DFT results

crystal, space group, case, functional, result
Mo2VSe6, "Cm, monoclinic", -, r2SCAN+rVV10, net magnetic moment μ 0.09 μB/atom
KCuFCl2, I4/mcm, -, SevenNet-l3i5 (machine-learned potential), lowest optical phonon frequency at Γ (imaginary shown as negative) -40.63 1/cm
Fe13Co3, "P4/mmm, tetragonal", -, PBEsol+DMFT, largest paramagnetic-state d-shell local moment at long times 1.916 Bohr magnetons; largest instantaneous d-shell magnetic moment 2.403 Bohr magnetons
ordered AgTe0.5S1.5(010) surface, "Cc, monoclinic", 5.7-Å-thick slab, DFT-r2SCAN, CBM depth below vacuum 3.62 eV